HF-treated Si(111) (starting termination of one H per top Si, uptake of 0.9 HF per nm²), recoil ejection of H from the surface, 1.15 nm² slab at 0 K, H launched at 3.647 eV along the outward normal from 0.69 Å below the top atom, 1 bond to substrate Si, single run | r²SCAN molecular dynamics | maximum restoring force F_max on H: 2.88 eV/Å | upward displacement of the H atom at maximum force: 0.62 Å | ejection angle from the surface normal as the H clears the surface: 27 deg | kinetic energy of H parallel to the surface at the moment of escape: 0.03 eV | slab KE as H clears the surface: 0.03 eV | max atomic displacement (slab atoms, at the time of H escape): 0.09 Å
rearranged form of amorphous InGaZnO4 with OH, recoil ejection of H from the surface, kick along the outward normal to the H atom, which has 1 H-O bond to the surface and is outermost, 1.16 nm² cell at 0 K, one trajectory after a recoil of 6.049 eV | r²SCAN molecular dynamics (remark: a learned potential made the glass) | maximum restoring force F_max on H: 5.28 eV/Å | upward displacement of the H atom at maximum force: 0.62 Å | ejection angle from the surface normal as the H clears the surface: 65 deg | kinetic energy of H parallel to the surface at the moment of escape: 0.64 eV | slab KE as H clears the surface: 0.07 eV | max atomic displacement (slab atoms, at the time of H escape): 0.22 Å